{"compound": "La2GeAt2", "space_group": "R-3m", "method": "r2SCAN+SOC", "SOC-induced valence-band spin splitting [meV]": 0.00, "spin-splitting parameter α of the valence band [eV Å]": 0.00, "spin splitting of the conduction band [meV]": 0.00, "spin-splitting coefficient α_CB [eV Å]": 0.00}
{"compound": "Cs2CoMnS4", "space_group": "Fddd", "method": "r2SCAN+rVV10", "calculated band-gap energy [eV]": 0.10}
{"compound": "MnIr5", "space_group": "P2/m", "method": "r2SCAN", "elastic constant C46 [GPa]": 39.2}
{"compound": "La3Cu2Al7", "space_group": "R-3m", "method": "r2SCAN", "R(450 nm) [%]": 62, "R(550 nm) [%]": 63, "R(633 nm) [%]": 63, "R(650 nm) [%]": 63}